DFT results

[r2SCAN+rVV10] α-cristobalite SiO2(101) surface with 4.9 single silanol groups per nm², band of the antisymmetric N-C stretch of CH3 bonded to N (mixed with the skeletal bend at Si bonded to C, two N and O; the higher in wavenumber of 2 such; one mode per cell) at the reacting site after the step O-H* + SiMe2(NMe2)2 → O-SiMe(NMe2)2* + CH4, 1.6 nm² supercell (remark: such values missed their lab check in r2SCAN+rVV10; the product may have lower forms): harmonic vibrational wavenumber ν̃ = 1206 cm⁻¹, ν̃_harm with H replaced by ²H = 1200 cm⁻¹
[DFT-HSE06] Si+Ce co-substituted ZrO2 with the tetragonal P42/nmc structure (cation-site fractions: 6.25% Si, 6.25% Ce), relaxed lattice parameters and positions (zero stress), one Zr28Si2Ce2O64 SQS, no configurational averaging (remark: not checked against measurements; the tetragonal cell is distorted, and is tetragonal only on average; the cell is held, and may deform if free): one third of the trace of the optical dielectric tensor = 4.66
[r2SCAN + SOC + Boltzmann transport with a constant mean free path] Sn3Sr (space group R-3m, #166), structure optimized with r2SCAN (remark: not checked against measurements): three-axis average of the transverse orbital MR at a field-mean free path product of 100 T nm = 3.9 %, three-axis average of the transverse orbital MR at a field-mean free path product of 1000 T nm = 75 %, orbital magnetoresistance with field parallel to current (average of three axes, B times mean free path = 100 T nm) = 1.8 %, orbital magnetoresistance with field parallel to current (average of three axes, B times mean free path = 1000 T nm) = 29 %
[DFT-PBEsol] wurtzite AlN doped with Mg on 12.5% of cation sites and charge-compensated by vacancies on 4.17% of the N sites, zero external stress, random alloy modelled by one Al42Mg6N46 SQS, no domain walls (remark: the same calculation in r2SCAN+rVV10 missed its lab check): d33 = 9.1 pm/V, d31 = -3.6 pm/V, d15 = -4.1 pm/V, effective thin-film piezoelectric constant d33,f, clamped in plane, along c = 6.50 pm/V
[PBEsol on r2SCAN geometries] ZnO (space group P63mc), Cd on Zn's site at the inversion domain boundary of the type IDB* on (10-10), charge 0 (remark: not checked against measurements): segregation energy at the site closest to the fault plane (negative = bound) = -0.031 eV
[DFT-HSE06] InGaZnO4 (space group P2/m), W on Ga's site, with its cations ordered, in its lowest form at each charge (remark: the supercell may bias an open shell's anisotropy; not checked against measurements): change in charged-state formation energy at EF = VBM, q = +2, hydrostatic ΔV/V = -1.5% = 184 meV, change in charged-state formation energy at EF = VBM, q = +2, hydrostatic ΔV/V = +1.5% = -177 meV, change in defect formation energy at -2% biaxial strain in the (001) plane for charge state +2, with the Fermi level at the VBM = -132 meV, change in defect formation energy at +2% biaxial strain in the (001) plane for charge state +2, with the Fermi level at the VBM = 127 meV, ΔEf (q = +2, EF = E_VBM) at -1% strain under uniaxial stress along [100] = -15 meV, ΔEf (q = +2, EF = E_VBM) at +1% strain under uniaxial stress along [100] = 13 meV
[HSE06-D3(BJ)//r2SCAN+rVV10] Si(001)-(2×1):H with rebonded SB steps, reaction H* + H* → H2(g) (recombinative desorption) at two neighbouring rebonded atoms at a step's foot (Si-H and Si-H), surface cell area 4.73 nm² (remark: not checked against measurements): reaction energy with products at infinite separation = 2.35 eV, reaction energy to the adsorbed products, before desorption = 2.27 eV, desorption energy of the gaseous product = 0.08 eV
[ωB97X-D3(BJ)] gaseous IrHCl2, name: dichlorohydridoiridium: Ir Hirshfeld charge = 0.21 e, H Hirshfeld charge = 0.04 e, Hirshfeld charge q(Cl) per atom = -0.12 e, unpaired spin population on iridium from Hirshfeld analysis = 1.45, unpaired spin population on hydrogen from Hirshfeld analysis = -0.01, spin population (Hirshfeld) of each chlorine atom = 0.28
[r2SCAN ΔSCF on HSE06 geometries] nitrided SiO2 on 4H-SiC(11-20), Si atom (bonded to 1 N at 1.88 Å and 2 C at 2.03 to 2.05 Å; 0.0 Å from the defect's centre; 0.4 Å into the 4H-SiC from the interface) at a Si dangling bond (backed by two C and one N) (charge -1; 0.4 Å into the 4H-SiC from the interface) in a stack (remark: atoms' shifts narrowly missed their lab check; one small model of the interface; the frozen core made Si's shifts 12% too large in test molecules): EB(Si 2p) − ⟨EB⟩(Si 2p inside defect-free 4H-SiC) = -1.67 eV
[detailed balance with unit sticking on rev-vdW-DF2] MeCpH adsorbed on Rh(211), MeCpH: 1-methylcyclopentadiene (remark: this method missed its lab check on binding energies): log10(kd/s⁻¹) for desorption at 200 °C = -11.8, log10(kd/s⁻¹) for desorption at 300 °C = -6.5, log10(kd/s⁻¹) for desorption at 400 °C = -2.9
[HSE06 ΔSCF on r2SCAN geometries] amorphous InGaO_x (In/Ga = 1/1), O atom (neighbours Ga at 1.83 Å (which has 4 O), In at 2.11 Å (6 O), In at 2.12 Å (5 O); 2.74 Å from the defect) at an O vacancy holding one H (charge +1; as H on metal; the missing O was bonded to 2 In and 1 Ga; nearest metals Ga at 1.7 Å, In at 2.1 Å, In at 2.8 Å, Ga at 3.1 Å and Ga at 3.2 Å) (remark: not checked against measurements; a learned potential made the glass; without the cell's charged background, about 0.2 eV higher per unit of positive charge): O 1s XPS binding energy shift vs. the mean over O atoms in the defect-free film = 0.06 eV
[DFT-HSE06] wurtzite gallium nitride (space group P6_3mc, #186), Ti at an interstitial site, charge +1, spin 3/2, about C3v symmetry, nucleus: Ga with 4 N at 1.84 to 2.05 Å and 1 Ti at 2.34 Å, 2.34 Å from the atom with the most spin, mean of 3 alike (remark: the ground state is unsure; the isotropic part lacks core polarization): isotropic hyperfine parameter a(⁶⁹Ga) = 52.5 MHz, dipolar hyperfine coupling T(⁶⁹Ga) (A∥ = A_iso + 2T) = 6.49 MHz
[scalar-relativistic r2SCAN] pair of neutral Hg and Pb atoms in vacuum, lowest state found, V(r)/(Z_1Z_2e²/4πε_0r) (remark: not checked against measurements): screening function χ at an internuclear separation of 0.45 Å = 0.0403, screening function χ at an internuclear separation of 0.5 Å = 0.0313, screening function χ at an internuclear separation of 0.6 Å = 0.0200, screening function χ at an internuclear separation of 0.7 Å = 0.0134, screening function χ at an internuclear separation of 0.8 Å = 0.00907, screening function χ at an internuclear separation of 0.9 Å = 0.00627
[ωB97M-V//ωB97X-D3(BJ)] gaseous GaH2(NHMe2), name: (dimethylamine)dihydridogallium (remark: not checked against measurements): adiabatic electron affinity (AEA) with the anion as a loose complex of fragments = 0.65 eV
[r2SCAN-D4//ωB97X-D3(BJ)] dissociative attachment process e + SiCl2BrI → Br + SiCl2I⁻ in the gas phase (remark: not checked against measurements): minimum energy thermochemically required for the reaction at 0 K = 0.84 eV
[ωB97M-V/C-PCM//B3LYP-D4] the aqueous cleavage of the Si-N bond of Si(OH)3-NH2 (a cluster model of silicon nitride) by OH⁻, no further explicit waters, etchant at 1 mol/L, associative path (remark: this method missed its lab check; with so few waters the separated reactants lie too high, so the etchant seems too reactive; ωB97M-V's Si-N barriers are far below those from measured etch rates): Gibbs free energy barrier at 25 °C (largest rise from the reactants or any preceding minimum) = 100.3 kJ mol⁻¹, log10 of the Eyring rate constant per bond (s⁻¹) at 25 °C and 1 M etchant = -4.8
[r2SCAN + T-matrix and Boltzmann transport] 3C-silicon carbide (space group F-43m, #216), substitutional Co impurity at the C site, 1×10²⁰ cm⁻³ defects in the +1 charge state, Co displaced on relaxation into an interstitial–vacancy-like pair, without phonon–carrier scattering (remark: this method missed its lab check on dopants that give free carriers; the defect's scattering is probably a little low): avg. phonon-defect scattering rate (ΔIFC only, f = 2 THz) = 1.1 ns⁻¹, avg. phonon-defect scattering rate (ΔIFC only, f = 3 THz) = 14 ns⁻¹, avg. phonon-defect scattering rate (ΔIFC only, f = 4 THz) = 260 ns⁻¹, avg. phonon-defect scattering rate (ΔIFC only, f = 6 THz) = 42 ns⁻¹, avg. phonon-defect scattering rate (ΔIFC only, f = 8 THz) = 140 ns⁻¹, avg. phonon-defect scattering rate (ΔIFC only, f = 12 THz) = 130 ns⁻¹
[RPBE] cobalt (space group P6_3/mmc, #194), nickel solute on a cobalt site at an edge ⟨a⟩ dislocation on the basal plane, b = 1/3⟨11-20⟩, ξ ∥ ⟨1-100⟩, gliding on (0001), periodic images of the defect 8.7 Å apart along the line (remark: the same calculation in r2SCAN missed its lab check in other metals; only the best place tried, as it's hardly bound or is repelled): segregation energy to the dislocation, sign chosen so that positive means attraction = 0.00 eV
[binary-encounter-Bethe (BEB) theory on Hartree-Fock orbitals with an ωB97M-V threshold] gaseous Al(dmae), name: (2-dimethylaminoethoxo)aluminium (remark: not checked against measurements): peak electron-impact total ionization cross section (TICS) = 16.8 Å², energy of the electron-impact ionisation cross-section maximum = 72 eV
[harmonic transition-state theory on RPBE//rev-vdW-DF2] c-[C(C(CH)(CH2))CH(O)CHC(C)CHCH]* + O* → c-[C(C(C)(CH2))CH(O)CHC(C)CHCH]* + OH* on Ru(0001): log10 of the site-normalized forward rate constant in s⁻¹ at unit coverages, 200 °C = -2.9, log10 of the site-normalized forward rate constant in s⁻¹ at unit coverages, 300 °C = -0.1, log10 of the site-normalized forward rate constant in s⁻¹ at unit coverages, 400 °C = 1.9, log10 of the reverse rate constant in s⁻¹ at 300 °C, per site at unit coverages = 4.1
[HSE06 (partly with r2SCAN force constants) + T-matrix and Boltzmann transport] ZB indium phosphide, substitutional Ru impurity at the In site, charge state +1, free-carrier scattering neglected (remark: the same calculation in r2SCAN missed its lab check on dopants that give free carriers; the defect's scattering is probably a little low; from a small supercell, whose images affect the defect strongly): critical defect concentration for a 10% drop in κL at 300 K = 8.5e+18 cm^-3, critical defect concentration for a 50% drop in κL at 300 K = 1.3e+20 cm^-3
[DFT-HSE06] F on O's site in amorphous Ga-Zn oxide (Ga:Zn = 5:1), at an O site originally bonded to Ga at 1.84 Å, Ga at 1.92 Å, Ga at 1.96 Å (remark: a learned potential made the glass; not checked against measurements; one site in one model): reaction energy for filling the oxygen vacancy with ½F2 (charge state 0 → +1, Fermi level at the CBM, negative if favorable) = -4.29 eV, reaction energy for filling the oxygen vacancy with ½F2 (charge state +2 → +1, Fermi level at the CBM, negative if favorable) = -4.58 eV
[r2SCAN-D4//ωB97X-D3(BJ)] gaseous BMe3(AsH3), name: (arsine)trimethylboron (remark: not checked against measurements): vertical ionisation energy (VIE) = 9.54 eV, adiabatic IP = 8.70 eV, adiabatic electron affinity (AEA) with the anion as a loose complex of fragments = 0.47 eV, VDE of the anionic complex of weakly interacting fragments = 2.27 eV
[B2GP-PLYP-D3(BJ)//ωB97X-D3(BJ)] gas-phase electron-impact dissociative ionization RuH2(CO)2 + e⁻ → H⁺ + RuH(CO)2 + 2e⁻ (remark: not checked against measurements): minimum energy thermochemically required for the reaction at 0 K = 16.51 eV